Calculated properties

Crystal, Space group, Method, Shear modulus [GPa], Young's modulus [GPa]
Gd2AlGe2, P4/mbm, r2SCAN, 56, 136
CaGaSi, P6_3/mmc, r2SCAN, 44, 106
VMn, Cmmm, r2SCAN, 79, 188
YRe2Os2B4, P-4, PBE, 78, 213